the gas-phase ligand exchange SiH2ClCH3 + BH3 → SiH3Cl + BH2CH3; r²SCAN-D4//ωB97X-D3(BJ) (remark: not checked against measurements); reaction enthalpy ΔHr (298 K) -6.1 kJ/mol